HfSnO4 (P-4m2), at 9 gigapascals / DFT-r2SCAN / CBM effective mass 0.33 mₑ
U2Fe3Si (P63/mmc) / DFT-HSE06 / theoretical energy gap 0.00 eV
Pt3AuSb8 (R-3) / DFT-r2SCAN / theoretical energy gap 0.00 eV
C10H4Br2N4S4 (P21/c), at 2 GPa / rVV10 / hole effective mass (harmonic mean over directions) 1.123 mₑ
SnSi5C2 (Pmm2) / vdW-DF-cx / DOS within ~0.2 eV of EF 0.286 states/eV per atom
La5Si4 (C2/m) / DFT-PBEsol / heat of formation -0.70 eV atom⁻¹
Nb4Mo8IrRh3 (Cm) / DFT-r2SCAN / a-axis lattice constant 10.05 Å / lattice constant b 10.02 Å / c lattice constant 7.076 Å / density 10.75 g/cc / average distance from each atom to its closest neighbor 2.572 Å / β (conventional cell) 134.7 °
PtPdZnGa (P4mm) / DFT-PBEsol / θD^el 283.9 K